Calculated properties

1. MnAgIn2SeS3 [Cm]: r²SCAN (remark: doubtful: it includes the strain energy of another functional's geometry) formation energy referenced to the I-42m phases of MnAgIn2Se4 and MnAgIn2S4 0.647 meV per atom